Simulation summary

## bare Rh(111) slab, surface Rh atom (bonded to 9 Rh, and to Ga of the adsorbate; level with the adsorbate-free surface's top heavy atom) beside intact adsorbed GaCl3, coverage 1.01 per nm²
r2SCAN ΔSCF on r2SCAN+rVV10 geometries results
remark: its lab check passed, but had no case like this; at best metastable, as a reacted form is lower
core-level Rh 3d5/2 binding energy (from the Fermi level, calibrated to one measured line): 306.99 eV
core-level Rh 3d5/2 binding-energy shift (relative to the substrate's own line): -0.23 eV
initial-state part of the Rh 3d5/2 shift (relative to the substrate's own line): -0.44 eV
final-state (screening) part of the Rh 3d5/2 shift (relative to the substrate's own line): 0.21 eV